{"compound": "the reactant complex of the gas-phase protolysis Ta(CH3)3Cl2 + CH3SH → Ta(CH3S)(CH3)3Cl + HCl", "system": "singlet", "method": "PW6B95-D3(BJ)//ωB97X-D3(BJ)", "remark": "not checked against measurements", "enthalpy change from the free reactants at 298 K [kJ/mol]": -24.0}
{"compound": "prereaction complex for the ligand exchange TiH₃Cl(g) + BH₃(g) → TiH₄(g) + BH₂Cl(g)", "system": "calculated as a singlet", "method": "PW6B95-D3(BJ)//ωB97X-D3(BJ)", "remark": "not checked against measurements", "enthalpy change from the free reactants at 298 K [kJ/mol]": -250.6}
{"compound": "reactant complex of the gas-phase ligand exchange Ti(N(CH3)2)2Cl2 + Al(CH3)3 → Ti(N(CH3)2)2(CH3)Cl + Al(CH3)2Cl", "system": "calculated as a singlet", "method": "PBE0-D3(BJ)//ωB97X-D3(BJ)", "remark": "not checked against measurements", "enthalpy change from the free reactants at 298 K [kJ/mol]": -72.4}